Simulation summary

We ran r2SCAN+D4 on C14H8S6 (space group P21/c) and found that its conduction-band effective mass is 2.47 m_e. We ran TASK on AuGaSe2 (space group P42/m) and found that its median energy of optical transitions is 6.965 eV. When Ni₇AgIn₄ (space group Imm2) is calculated with BEEF-vdW, the density of states within about 0.4 eV of the Fermi energy is 0.704 states/eV per atom. We ran r2SCAN+D3(BJ) on C₁₀H₆Ga₂F₄N₄ (space group C2/m) (remark: doubtful: it relaxed to a cell whose proportions differ from the given one's by over 8%) and found that its average volume per atom is 12 Å^3/atom. We ran r2SCAN+D3(BJ)-ATM on LiLa2TaO6 (space group P21/c) (at 12 GPa) (remark: doubtful) and found that its reciprocal of the direction-averaged inverse hole effective mass is 1.366 m_e. We ran r2SCAN on full-Heusler TiFe₂Si (lattice parameters set to TiFe₂Ge values) and found that its average nearest-neighbor distance is 2.485 Å and its ⟨d⟩ from the Si site to its 8 NNs is 2.485 Å. We ran MACE-MPA-0 (machine-learned potential) on NiHgC₆N₆ (space group Fm3̄m) (lattice parameters set to NiZnC₆N₆ values) and found that its elastic stiffness c11 is 111.8 GPa, its elastic stiffness c12 is 62.55 GPa and its elastic stiffness c44 is -5.50 GPa. We ran MACE-MPA-0 (machine-learned potential) on SrCaFeH₆ (space group F4̄3m) and found that its G_Hill is 32.13 GPa, its E_VRH is 80.91 GPa, its elastic stiffness c11 is 109.1 GPa, its elastic stiffness c12 is 29.42 GPa, its elastic stiffness c44 is 27.82 GPa and its Hill-averaged Poisson ratio is 0.259. We ran r2SCAN on Ca₂ZnTe₃ (space group Immm) and found that its reciprocal of the direction-averaged inverse hole effective mass is 0.318 m_e. When Hf₂TiSiC₄ (space group P3m1) (P3m1 ordered phase, 40% dissimilar pairs) is calculated with PET-OMat-S (machine-learned potential), the average volume per atom is 14 Å^3/atom. We ran PET-OMAD-S (machine-learned potential) on Pd4Ge (space group P4/nbm) (remark: without LO-TO splitting) and found that its highest Γ-point phonon frequency is 263 cm-1. When GeF₂O₃S₂ (space group P3₁21) is calculated with HSE06+D3(BJ), the calculated smallest direct gap is 2.160 eV. When GaAlSe₂ (space group I4/mcm) (ε_biax = +1% in the (001) plane) is calculated with SCAN+rVV10, the elastic strain energy is 0.712 meV atom⁻¹ and the avg. in-plane stress (+ = tension) is 0.662 GPa. When CoCu₈ (space group I4/mmm) is calculated with PBEsol, the magnetic moment per atom is 0.1 μB/atom. When Ti₄O₅ (space group I4/m) (uniaxial strain ∥ [001]: +3%) is calculated with PBEsol+DMFT, the largest lasting magnetic moment of any d shell in the paramagnetic regime is 0.180 μB, the maximum instantaneous local moment of a d shell is 1.437 μB and the QP mass enhancement is 1.383. When BaSr₃Cd₄Bi₄S₂ (space group Amm2) is calculated with SevenNet-l3i5 (machine-learned potential), the E_form is -0.6 eV per atom. When RbKHgSb (space group P3̄m1) is calculated with HSE06 (remark: doubtful: it includes the strain energy of another functional's geometry), the energy difference ΔE with respect to the P6̄m2 phase is -3.12 meV atom⁻¹. When Cs2KWBrCl5 (space group I4mm) is calculated with BEEF-vdW, the average volume per atom is 34 Å^3/atom. We ran LDA on BaLuTe₂F (space group P4/mmm) and found that its average volume per atom is 29 Å^3/atom. When La₂Mo₄O₁₅ (space group P2₁/c) (ε_biax = +0.5% in the (001) plane) is calculated with PBEsol, the lowest q = 0 optical phonon frequency ν_opt (minus sign if imaginary) is 37.85 cm-1. We ran PBEsol on Mn₂In (space group Cmcm) (remark: not the ground state) and found that its density of states within about 0.2 eV of the Fermi energy is 0.806 states/eV per atom, its near-EF spin polarization is -7.85 % and its highest spin moment of any atom is 2.971 μB. We ran PET-OMat-S (machine-learned potential) on Ag₂Zn₃Ga₃ (space group R32) and found that its lowest q = 0 optical phonon frequency ν_opt (minus sign if imaginary) is 52.29 cm-1. When Zn₂InSb₂ (space group I4/mmm) is calculated with MACE-MPA-0 (machine-learned potential), the E_form is 0.0 eV per atom. When Ga₄NP₂As (space group Cm) (+3% [001] uniaxial strain, lateral dimensions fixed) is calculated with r2SCAN, the average nearest-neighbor distance is 2.197 Å, the minimum first-shell coordination distance d_min of N is 1.986 Å and the d_max from N to its first coordination shell is 2.154 Å. When Ni₆GaAl₅ (space group Cmmm) is calculated with HSE06, the calculated band-gap energy is 0.0 eV. When MoV₂C (space group Cmcm) is calculated with r2SCAN, the ρ_calc is 7.721 g/cm^3, the average nearest-neighbor distance is 2.213 Å, the lattice parameter a is 3.039 Å, the b is 8.720 Å, the lattice parameter c is 6.811 Å and the ⟨d⟩ from the Mo site to its 15 NNs is 2.724 Å. We ran BLYP on RbNaCdTe₂ (space group Cm) (remark: doubtful: it includes the strain energy of another functional's geometry) and found that its E_form is -0.9 eV per atom. When Ruddlesden–Popper Ba₃Hf₂S₇ (space group I4/mmm) is calculated with LAK, the conduction-band effective mass is 0.30 m_e. When Rh₄Zn₃As (space group I4/mmm) is calculated with HSE06, the calculated band-gap energy is 0.0 eV. We ran MACE-MPA-0 (machine-learned potential) on Cu3O2 (space group R-3m) and found that its elastic stiffness c44 is 10.46 GPa, its Hill-averaged Poisson ratio is 0.353, its longitudinal wave speed cL in a polycrystal is 2.914 km s⁻¹, its polycrystalline transverse sound velocity is 1.390 km s⁻¹ and its Debye temperature (elastic) is 193.7 K. When Cd₃Zn₃Se₅Te (space group P3m1) (ε_biax = +1.6% in the (0001) plane) is calculated with Stillinger-Weber (force field), the elastic strain energy is 4.968 meV atom⁻¹ and the avg. in-plane stress (+ = tension) is 1.875 GPa. When Ta₈Ru₃Zn (space group P4/mmm) (at 8 GPa) is calculated with HISS+SOC, the calculated band-gap energy is 0.0 eV.